Calculations on zinc-blende ZnSe [F-43m] (initial space group R3m) with WC (remark: doubtful: it includes the strain energy of another functional's geometry) yield an E − E_rocksalt of -259.2 meV/atom.